{"formula": "ordered Mg0.5Zn0.5Se0.5S0.5", "sg": "P3m1", "xc": "DFT-r2SCAN", "largest shear thickness coupling k2 [%]": 3.2, "largest clamped film e31f [C/m²]": 0.33, "largest harvesting figure [GPa]": 1.5}
{"formula": "BaCrAsO6", "sg": "P312", "xc": "r2SCAN+U and HSE06", "largest shear thickness coupling k2 [%]": 0.0, "largest clamped film e31f [C/m²]": 0.09, "largest harvesting figure [GPa]": 0.06}
{"formula": "Ga2Se2S", "sg": "Cc", "xc": "DFT-r2SCAN", "largest shear thickness coupling k2 [%]": 1.2, "largest clamped film e31f [C/m²]": 0.16, "largest harvesting figure [GPa]": 0.24}
{"formula": "Ba4BiOSb", "sg": "I4mm", "xc": "r2SCAN+rVV10 and r2SCAN", "largest shear thickness coupling k2 [%]": 1.6, "largest clamped film e31f [C/m²]": 0.25, "largest harvesting figure [GPa]": 0.38}